[r2SCAN-D4//ωB97X-D3(BJ)] gas-phase dissociative electron attachment e⁻ + SnMe3(SiCl3) → SnMe3⁻ + SiCl3 (remark: not checked against measurements): thermochemical threshold energy at 0 K = 1.25 eV
[CCSD(T)//ωB97X-D3(BJ)] dissociative electron ionisation of an isolated InF2Br molecule giving neutral InFBr, F⁺ and 2 outgoing electrons (remark: not checked against measurements): thermochemical threshold energy at 0 K = 21.81 eV
[CCSD(T)//ωB97X-D3(BJ)] the gas-phase dissociative ionization e⁻ + SnH(NH2)3 → Sn(NH2)3⁺ + H + 2 e⁻ (remark: not checked against measurements; a structure keeps a stray imaginary mode): thermochemical threshold energy at 0 K = 9.62 eV
[r2SCAN-D4//ωB97X-D3(BJ)] gas-phase ion-pair formation e⁻ + Ge(OH)(dmamp) → Ge(dmamp)⁺ + OH⁻ + e⁻, dmamp: 1-dimethylamino-2-methyl-2-propoxo (remark: not checked against measurements): thermochemical threshold energy at 0 K = 7.95 eV
[B2GP-PLYP-D3(BJ)//ωB97X-D3(BJ)] the gas-phase ion-pair formation e⁻ + InH(OH) → InH⁺ + OH⁻ + e⁻ (remark: not checked against measurements): thermochemical threshold energy at 0 K = 8.61 eV
[CCSD(T)//ωB97X-D3(BJ)] electron-impact dissociative attachment of GeH2Br gas forming GeHBr and H⁻ (remark: not checked against measurements): thermochemical threshold energy at 0 K = 1.20 eV
[CCSD(T)//ωB97X-D3(BJ)] the gas-phase dissociative electron attachment e⁻ + GeH2(C2H4) → GeH2⁻ + C2H4 (remark: not checked against measurements): thermochemical threshold energy at 0 K = -0.36 eV
[CCSD(T)//ωB97X-D3(BJ)] dissociative electron capture by gaseous ReF5 to give ReF4⁻ and atomic fluorine (remark: not checked against measurements; a ground state's spin is unsure): thermochemical threshold energy at 0 K = 0.84 eV
[ωB97M-V//ωB97X-D3(BJ)] gas-phase RuCl2⁺ production via e⁻ + RuCl2(OH) → RuCl2⁺ + OH + 2e⁻ (remark: not checked against measurements; a ground state's spin is unsure): thermochemical threshold energy at 0 K = 12.18 eV
[CCSD(T)//ωB97X-D3(BJ)] electron-impact dissociative attachment of CF3Br gas forming CF3 and Br⁻ (remark: not checked against measurements): thermochemical threshold energy at 0 K = -0.30 eV
[B2GP-PLYP-D3(BJ)//ωB97X-D3(BJ)] the gas-phase dissociative electron attachment e⁻ + VO(OiPr)3 → VO(OiPr)2⁻ + OiPr (remark: not checked against measurements): thermochemical threshold energy at 0 K = 3.36 eV
[B2GP-PLYP-D3(BJ)//ωB97X-D3(BJ)] the gas-phase ion-pair formation e⁻ + PtCl(CO) → PtCl⁻ + CO⁺ + e⁻ (remark: not checked against measurements): thermochemical threshold energy at 0 K = 14.42 eV